Simulation summary

## Zr₃AuO in Cmcm
HSE06 hybrid DFT results
calculated E_g: 0.00 eV

## orthorhombic perovskite praseodymium indate
r2SCAN meta-GGA results
enthalpy of formation: -2.75 eV atom⁻¹

## ZnAlON in Pca2₁
HSEsol results
enthalpy of formation: -1.65 eV atom⁻¹

## La₂TeI₂ in R-3m
r2SCAN meta-GGA results
ω_p (E ∥ a): 3.36 eV
Drude plasma frequency for E ∥ b: 3.36 eV
ω_p (E ∥ c): 0.27 eV
mean in-plane plasma energy ħω_p from r²SCAN: 3.36 eV

## PtGe2 in Fm-3m, (331) surface
r2SCAN meta-GGA results
electron work function: 4.66 eV

## Sr2CdAs2 in Cmc21
r2SCAN meta-GGA results
magnetization M: 0.00 μB per atom

## LaIrAs in I41md
r²SCAN+rVV10 results
volume: 21.9 Å^3/atom

## Y₂NiGe in P2₁/m
r2SCAN meta-GGA results
calculated density: 5.90 g/cm³
energy relative to the most stable decomposition products: 35 meV/atom
cohesive energy: 4.92 eV atom⁻¹
DOS at E_F: 0.26 per eV per atom